DFT-r2SCAN predicts that V3Co (Pm-3n) (at 600 K) has a frequency ω at which the normalized cumulative κL reaches 50% of 168 cm⁻¹ and a frequency ω at which the normalized cumulative κL reaches 90% of 268 cm⁻¹.